Calculated properties

Q: What does PET-OMat-S (machine-learned potential) give for Ba2AsH in P4/nmm?
A: The lowest optical phonon frequency at Γ (imaginary shown as negative) is 23.01 1/cm.

Task: estimate the EAM (force field) result for Cu2Au7 in C2/m.
Answer: lowest optical phonon frequency at Γ (imaginary shown as negative) 62.76 1/cm

Task: estimate the SevenNet-l3i5 (machine-learned potential) result for Ir2BC in P-6m2.
Answer: lowest optical phonon frequency at Γ (imaginary shown as negative) -111.8 1/cm

Task: estimate the MACE-MPA-0 (machine-learned potential) result for SnHg4S4Te in R3m.
Answer: lowest optical phonon frequency at Γ (imaginary shown as negative) -107.4 1/cm

Q: What does DFT (PBEsol) give for FeNi4 in I4/m?
A: The lowest optical phonon frequency at Γ (imaginary shown as negative) is 201.2 1/cm.

Q: What does PET-OMat-S (machine-learned potential) give for Al2CuNi in Cmme?
A: The lowest optical phonon frequency at Γ (imaginary shown as negative) is 99.35 1/cm.

Q: What does HSE06 hybrid DFT give for BaCaPb in P4/nmm?
A: The lowest optical phonon frequency at Γ (imaginary shown as negative) is 46.55 1/cm.

Q: What does DFT-LDA give for HI3 in P21/m?
A: The lowest optical phonon frequency at Γ (imaginary shown as negative) is -408.9 1/cm, the strong optical absorption onset E_onset at 10 μm⁻¹ is 1.434 eV, the R(589 nm) is 35.66 %, the index of refraction n for 589 nm light is 3.143, the extinction coefficient κ (λ = 589 nm) is 1.541 and the index of refraction n for 193 nm light is 2.407.

Q: What does DFT (PBEsol) give for UReB3 in P63/mmc?
A: The lowest optical phonon frequency at Γ (imaginary shown as negative) is 122.8 1/cm.

Task: estimate the r2SCAN meta-GGA result for Ir4YMg in F-43m.
Answer: lowest optical phonon frequency at Γ (imaginary shown as negative) 44.46 1/cm

Q: What does MACE-MPA-0 (machine-learned potential) give for CrW3ZrN5 in R3m?
A: The lowest optical phonon frequency at Γ (imaginary shown as negative) is -78.27 1/cm.

Q: What does GFN1-xTB (tight binding) give for W7Ta in P4/mmm?
A: The lowest optical phonon frequency at Γ (imaginary shown as negative) is 109.5 1/cm.

Q: What does PET-MAD-S 1.6 (machine-learned potential) give for Al2In2CaSrTe8 in P422?
A: The lowest optical phonon frequency at Γ (imaginary shown as negative) is 48.71 1/cm.

Task: estimate the r2SCAN meta-GGA result for AlNi4U in F-43m (+2% biaxial strain in the (001) plane).
Answer: lowest optical phonon frequency at Γ (imaginary shown as negative) -53.09 1/cm

Q: What does PET-OMAD-S (machine-learned potential) give for Ag2SrS2 in I4/mmm?
A: The lowest optical phonon frequency at Γ (imaginary shown as negative) is 44.52 1/cm.

Q: What does PET-OMat-S (machine-learned potential) give for Ga3PBiSb in P3m1?
A: The lowest optical phonon frequency at Γ (imaginary shown as negative) is 32.53 1/cm.

Q: What does HSE06+D3(BJ) give for MoWNbS6 in P3m1?
A: The lowest optical phonon frequency at Γ (imaginary shown as negative) is 33.27 1/cm.

Task: estimate the PET-OMat-S (machine-learned potential) result for Zn3Hg2Be3S8 in P3m1.
Answer: lowest optical phonon frequency at Γ (imaginary shown as negative) 23.80 1/cm

Q: What does MACE-MPA-0 (machine-learned potential) give for Pt2CoTi2Si4 in P-3m1?
A: The lowest optical phonon frequency at Γ (imaginary shown as negative) is 54.42 1/cm.

Task: estimate the PET-OMat-S (machine-learned potential) result for Re8V in I4/mmm.
Answer: lowest optical phonon frequency at Γ (imaginary shown as negative) -107.6 1/cm

Task: estimate the r2SCAN meta-GGA result for ULa6O12 in R-3 (+1% biaxial strain in the (0001) plane).
Answer: lowest optical phonon frequency at Γ (imaginary shown as negative) 86.64 1/cm, relative permittivity ε_r (electronic contribution, averaged over directions) 4.284, mean long-wavelength refractive index 2.070 and birefringence Δn (n_e − n_o) -0.049

Q: What does EAM (force field) give for Mo3W2Ta3 in Imm2?
A: The lowest optical phonon frequency at Γ (imaginary shown as negative) is 74.24 1/cm.

Task: estimate the MACE-MPA-0 (machine-learned potential) result for VTaB4 in Pmma.
Answer: lowest optical phonon frequency at Γ (imaginary shown as negative) 129.8 1/cm

Q: What does DFT (PBEsol) give for Al2Cu3CoHf2 in P3m1?
A: The lowest optical phonon frequency at Γ (imaginary shown as negative) is 99.86 1/cm.